DFT results

We ran B1WC on Cs₂KRbAu₂P₂ (space group Pm, no. 6) and found that its calculated band gap is 1.6 eV.
When Sr₂LaHfO₆ (space group C2/m, no. 12) is calculated with hybrid DFT (HSE06) (remark: doubtful: a missing or small moment may come from starting with too little spin, or none), the calculated band gap is 0.0 eV.
When AgCN (silver cyanide) (space group P6mm, no. 183) is calculated with optB88-vdW, the calculated band gap is 1.6 eV.
We ran DFT-PBEsol on TaVSn (space group Imma) (on the lattice of TaVGa) and found that its calculated band gap is 0.0 eV.
We ran optB88-vdW on Ca₄Au₄AsP₃ (space group Imm2, no. 44) and found that its calculated band gap is 0.0 eV.
We ran hybrid DFT (HSE06) on Ti₅V (space group P-62m, no. 189) and found that its calculated band gap is 0.0 eV.
When LiScPtSi (space group F-43m, no. 216) ((001) in-plane biaxial strain of -2%) is calculated with DSH, the calculated band gap is 1.3 eV.
We ran r²SCANh on Al₅PAs₂Sb₂ (space group Imm2, no. 44) and found that its calculated band gap is 1.7 eV.